| Compound | Space group | Case | Theory | Remark | Result |
|---|---|---|---|---|---|
| NpPd$_2$Ge$_2$ | I4/mmm, #139 | (100) surface plane, film thickness 4.1 Å | DFT-PBEsol | doubtful: the result may have an error that comes from the set-up or the analysis | largest local spin magnetic moment μ$_{spin}$ 3.720 μB |
| K$_2$Cu$_3$Ge$_5$O$_{14}$ | P$\bar{1}$, #2 | neutral point defect $\mathrm{V_{O}}$ (site 6 of 7), relative to the pure elements, supercell of 48 atoms | r2SCAN+D3(BJ) | - | defect formation energy 3.29 eV |
| ZrP | R3m | - | DFT-r2SCAN | - | electronic DOS in a window of about ±0.4 eV centered on the Fermi energy 0.265 states/eV per atom |
| HfSn2S4Se2 | C2/m | - | BEEF-vdW | - | average volume per atom 26.5 Å³/atom |
| Mo$_3$PdSe$_8$ | R$\bar{3}$, #148 | - | SevenNet-l3i5 (machine-learned potential) | - | K$_0$ 117 GPa |
| RhPd2Cu5 | Fmmm | Zn substituting for Rh, 1 in 4 | DFT-r2SCAN | - | a 5.431 angstrom; cell length b 5.426 angstrom; lattice constant c 13.78 angstrom; mean distance between the dopant and its 12 nearest neighbours 2.582 angstrom; ΔV/V (per-atom volumes) -0.334 % |
| NbCrTe$_5$ | P2$_1$/m, #11 | (001) surface plane, film thickness 20.1 Å | DFT-PBEsol | - | mean nearest-neighbour (NN) spacing 2.723 angstrom; slab thickness d between the centres of the outermost atoms 18.25 angstrom; minimum nearest-neighbour distance 2.574 angstrom |
| LaPdPb | P31m, #157 | point defect $\mathrm{In_{Pb}}$, 1 out of 9 | DFT-HSE06 | - | electronic DOS in a window of about ±0.4 eV centered on the Fermi energy 0.333 states/eV per atom |
| HfTiW14 | Cmmm | - | r2SCAN+SOC | - | electronic DOS in a window of about ±0.4 eV centered on the Fermi energy 0.446 states/eV per atom |
| TaMo$_3$Se$_4$Te$_4$ | P1, #1 | neutral point defect $\mathrm{Te_{Se}}$ (site 2 of 4), supercell of 24 atoms | rVV10 | doubtful: it relaxed to a cell whose proportions differ from the given one's by over 8% | electronic DOS in a window of about ±0.4 eV centered on the Fermi energy 0.341 states/eV per atom |
| Sr$_2$Ni$_3$ | P$\bar{3}$m1, #164 | (10$\bar{1}$0) surface plane, film thickness 14.0 Å | DFT-HSE06 | - | work function 2.82 eV |
| V$_3$Ir$_4$Al$_8$ | Pm$\bar{3}$m, #221 | neutral point defect $\mathrm{v_{Ir}}$ (14-fold site), supercell of 30 atoms | DFT-PBEsol | - | electronic DOS in a window of about ±0.4 eV centered on the Fermi energy 0.569 states/eV per atom; spin polarisation in the vicinity of the Fermi level 29.67 %; net spin magnetic moment per cell 3.292 μB; largest local spin magnetic moment μ$_{spin}$ 0.540 μB |
| Nb$_6$Mo$_5$Ru | Immm, #71 | (001) surface plane, film thickness 13.5 Å | DFT-PBEsol | - | electronic DOS in a window of about ±0.2 eV centered on the Fermi energy 0.740 states/eV per atom |
| Sc$_6$MnGa$_5$ | Immm, #71 | (001) surface plane, film thickness 6.9 Å | DFT-HSE06 | doubtful: it includes the strain energy of another functional's geometry | specific surface energy 1.34 J/m^2 |
| Mn$_2$Fe$_3$Pd$_3$Ni$_2$ | P4mm, #99 | (110) surface plane, film thickness 5.7 Å | DFT-PBEsol | not the ground state | net magnetization 1.95 μB/atom |
| Sr$_2$PdO$_4$ | Pbam, #55 | (010) surface plane, film thickness 9.8 Å | OFR2 | - | EA 2.75 eV |